Calculated properties

With r2SCAN, from the optical spectrum, we obtain for BaY₄Ga₂Te₄ in P6₃/mmc, no. 194 a Drude plasma frequency of 2.73 eV.